Computed values

* the gas-phase ion-pair formation e⁻ + TaCl4Br → TaCl4⁺ + Br⁻ + e⁻: CCSD(T)//ωB97X-D3(BJ) (remark: not checked against measurements) thermochemical onset at 0 K 6.79 eV
* gas-phase dissociative electron attachment e⁻ + CoCp(vtms) → Co(vtms) + Cp⁻, vtms: vinyltrimethylsilane: ωB97M-V//ωB97X-D3(BJ) (remark: not checked against measurements; a ground state's spin is unsure; spin-contaminated) thermochemical onset at 0 K 2.28 eV
* the gas-phase ion-pair formation e⁻ + SnCl(NMe2) → SnCl⁻ + NMe2⁺ (rearranged) + e⁻: PBE0-D3(BJ)//ωB97X-D3(BJ) (remark: not checked against measurements) thermochemical onset at 0 K 7.18 eV
* gas-phase dissociative ionization e⁻ + CrCpF → CrF⁺ + Cp + 2 e⁻: B2GP-PLYP-D3(BJ)//ωB97X-D3(BJ) (remark: not checked against measurements) thermochemical onset at 0 K 11.21 eV